{"formula": "Cs16Ag7In8GaCl48", "sg": "Fm-3m", "xc": "HSEsol", "atomic volume [Å3/atom]": 28.3}
{"formula": "MnFe3O2N3", "sg": "P3m1", "xc": "r²SCAN", "total magnetic moment per atom [μB/atom]": 0.00}